Computed values

c-BN, vacancy–carbon defect pair (VB–CN), charge 0, spin 1, about C3v symmetry, nucleus: B with 4 N at 1.53 to 1.58 Å, 1.53 Å from the atom with the most spin, mean of 3 alike | HSE06 (remark: in a test radical the isotropic part was over 25% off the all-electron value) | A(¹¹B) principal value (smallest in magnitude) -5.84 MHz | middle ¹¹B hyperfine tensor eigenvalue (ordered by magnitude) -9.01 MHz | largest-magnitude principal value of the ¹¹B hyperfine tensor -9.80 MHz | core-polarization contribution to the ¹¹B isotropic hyperfine coupling constant 0.85 MHz